Calculated properties

Pd$_{3}$Se$_{6}$S$_{2}$ [#148] by r2SCAN+rVV10 -> ΔH$_{f}$ -0.2 eV per atom
CuIn$_{4}$Nb$_{5}$O$_{20}$ (copper indium niobium oxide) [#2] by DFT (r2SCAN) -> ΔH$_{f}$ -2.4 eV per atom
Ca$_{4}$GeSi [#11] by DFT (r2SCAN) -> ΔH$_{f}$ -0.6 eV per atom
CsNd$_{3}$Te$_{4}$ (cesium neodymium telluride) [#194] by r2SCAN+rVV10 -> ΔH$_{f}$ -1.7 eV per atom
HfAs$_{2}$ (hafnium diarsenide) [#62] by DFT (r2SCAN) -> ΔH$_{f}$ -0.9 eV per atom
intermetallic CoZn$_{2}$Ga [#65] by DFT (r2SCAN) -> ΔH$_{f}$ 0.0 eV per atom
intermetallic Sm$_{2}$Ni$_{2}$In [#65] by DFT (r2SCAN) -> ΔH$_{f}$ -0.5 eV per atom
YAgTe$_{2}$ (yttrium silver telluride) [#164] by r2SCAN+rVV10 -> ΔH$_{f}$ -1.0 eV per atom
shandite-type Ni$_{3}$Sn$_{2}$S$_{2}$ [#166] by DFT (r2SCAN) -> ΔH$_{f}$ -0.4 eV per atom
YScO2(O2) [P21/m] by DFT (r2SCAN) -> ΔH$_{f}$ -3.2 eV per atom
intermetallic HfTi$_{2}$Ga [#164] by DFT (r2SCAN) -> ΔH$_{f}$ -0.3 eV per atom
Rb$_{3}$Bi$_{2}$(PO$_{4}$)$_{3}$ [#230] by DFT (r2SCAN) -> ΔH$_{f}$ -2.1 eV per atom
Pd2Ta5N4 [P63/mmc] by DFT (r2SCAN) -> ΔH$_{f}$ -1.0 eV per atom
Y$_{7}$Cu$_{16}$TaO$_{32}$ (yttrium copper tantalum oxide) [#3] by r2SCAN+U -> ΔH$_{f}$ -1.9 eV per atom
K2CuNbSe4 [Fddd] by r2SCAN+rVV10 -> ΔH$_{f}$ -1.1 eV per atom
Nb$_{4}$N$_{5}$ (niobium nitride) [#71] by DFT (r2SCAN) -> ΔH$_{f}$ -1.2 eV per atom